Simulation summary

With rev-vdW-DF2, we obtain for the dissociation of adsorbed CHCHCHCHC into adsorbed CCHCHCHC and H on Ir(111) (remark: this method missed its lab check) an activation energy from the adsorbed reactant of 0.52 eV.